DFT results

At the DFT (r2SCAN) level, Ag6PdCa2 in C2/m, No. 12 shows an E_f of -0.19 eV atom⁻¹.

According to r2SCAN+rVV10, YTl3Sb2S6 in C2/m, No. 12 has an E_f of -0.83 eV atom⁻¹.

At the r2SCAN+rVV10 level, CeLiTe2 in R-3m, No. 166 shows an E_f of -1.51 eV atom⁻¹.

According to r2SCAN+rVV10, PdCaSr in P21/m, No. 11 has an E_f of -0.46 eV atom⁻¹.

At the r2SCAN+rVV10 level, CsSrNbS4 in P21/m shows an E_f of -1.67 eV atom⁻¹.

According to r2SCAN+rVV10, Bi6AuPt in R-3, No. 148 has an E_f of -0.04 eV atom⁻¹.

According to r2SCAN+rVV10, Bi2Te in I41/amd has an E_f of -0.06 eV atom⁻¹.

At the DFT (r2SCAN) level, Mg2LaBa in P4/mmm, No. 123 shows an E_f of -0.07 eV atom⁻¹.

At the r2SCAN+rVV10 level, MnGeAsO in P4/nmm shows an E_f of -0.54 eV atom⁻¹.

At the DFT (r2SCAN) level, Zn4RuBa2 in I4/mmm, No. 139 shows an E_f of -0.12 eV atom⁻¹.

At the DFT (r2SCAN) level, SrPbF4 in P4/mmm shows an E_f of -3.40 eV atom⁻¹.

According to DFT (r2SCAN), ScTiSi2 in Amm2 has an E_f of -0.78 eV atom⁻¹.

According to r2SCAN+U, Mn2FeTaO6 in R3 has an E_f of -2.37 eV atom⁻¹.

At the r2SCAN+rVV10 level, La6PdTe2 in P-62m shows an E_f of -1.00 eV atom⁻¹.

At the DFT (r2SCAN) level, In2Co2La7 in Cmmm, No. 65 shows an E_f of -0.20 eV atom⁻¹.

According to DFT (r2SCAN), Zn2Pd2LaBa in P-3m1, No. 164 has an E_f of -0.63 eV atom⁻¹.